## SnPtSSe3 in P3m1, As substitutional on S, 1 of 4 replaced
DFT (LDA) results
density of states N(E) averaged over approximately E_F ± 0.4 eV: 0.206 states/eV per atom

## intermetallic Pd3Li in Pm-3m
DFT (LDA) results
calculated band gap: 0.00 eV

## (11-20)-oriented ordered ZnS0.75Te0.25 surface in P3m1, 7.8-Å-thick slab
RPBE results
remark: doubtful: it includes the strain energy of another functional's geometry
surface energy per unit area: 0.18 J/m²

## iridium monosilicide (IrSi), film, in (100) orientation,, roughly 8 angstroms thick
DFT-PBE results
density of states N(E) averaged over approximately E_F ± 0.2 eV: 0.645 states/eV per atom